| formula | space group | system | method | result |
|---|---|---|---|---|
| RbIn4I5 | - | (100) film, about 11 Å thick ({310} on the underlying cubic axes), with Li for the outermost In | PBEsol | mean nearest-neighbour (NN) spacing 3.082 Å; vertical height h between the lowest and highest atoms 9.226 Å; first-neighbor distance from a substitutional site to the film's host atoms 2.639 Å |
| Sr6ZnBi2 | P-62m | (10-10) slab, 15.3 Å thick layer | PBEsol | mean nearest-neighbour (NN) spacing 3.357 Å; z_max − z_min of the slab's atomic positions 13.70 Å; minimum atomic pair distance r_min 3.271 Å |
| NbTe3 | Cmcm | free-standing 2D crystal, 2-layer-thick film | r²SCAN+D3(BJ) | mean nearest-neighbour (NN) spacing 2.836 Å; vertical height h between the lowest and highest atoms 11.30 Å; average interlayer spacing 6.744 Å |
| Zr2AgAl2 | P4/mbm | (100) slab, 6.6 Å thick layer | r²SCAN | mean nearest-neighbour (NN) spacing 2.676 Å; z_max − z_min of the slab's atomic positions 5.329 Å; minimum atomic pair distance r_min 2.553 Å |
| MgZn2N2 | P-3m1 | (10-11) surface, 12.8 Å film | HSE06 | mean nearest-neighbour (NN) spacing 2.064 Å; z_max − z_min of the slab's atomic positions 11.67 Å; minimum atomic pair distance r_min 1.979 Å |
| Ca3Mg4 | P63/m | (0001) surface, 13.6 Å film | r²SCAN | mean nearest-neighbour (NN) spacing 3.327 Å; z_max − z_min of the slab's atomic positions 11.15 Å; minimum atomic pair distance r_min 3.203 Å |
| HfZr5In6 | Immm | (001) surface, 13.2 Å film | r²SCAN | mean nearest-neighbour (NN) spacing 3.100 Å; z_max − z_min of the slab's atomic positions 11.26 Å; minimum atomic pair distance r_min 3.057 Å |
| Sc2SnN | P63/mmc | (11-20) slab, 8.2 Å thick layer | r²SCAN | mean nearest-neighbour (NN) spacing 2.349 Å; z_max − z_min of the slab's atomic positions 6.765 Å; minimum atomic pair distance r_min 2.058 Å |
| HfPdCu | P4/mmm | (110) slab, 7.1 Å thick layer | r²SCAN | mean nearest-neighbour (NN) spacing 2.674 Å; z_max − z_min of the slab's atomic positions 4.765 Å; minimum atomic pair distance r_min 2.630 Å |
| Hf3S2SeTe3 | R3 | free-standing 2D crystal, 2-layer-thick film | r²SCAN+D3(BJ) | mean nearest-neighbour (NN) spacing 2.667 Å; vertical height h between the lowest and highest atoms 9.775 Å; average interlayer spacing 6.452 Å |
| KBrF6 | R-3m | (11-20) slab, 3.8 Å thick layer | HSE06 | mean nearest-neighbour (NN) spacing 1.975 Å; z_max − z_min of the slab's atomic positions 2.585 Å; minimum atomic pair distance r_min 1.858 Å |
| Y2ZnIn | Fm-3m | (110) slab, 10.3 Å thick layer | r²SCAN | mean nearest-neighbour (NN) spacing 3.138 Å; z_max − z_min of the slab's atomic positions 7.991 Å; minimum atomic pair distance r_min 3.091 Å |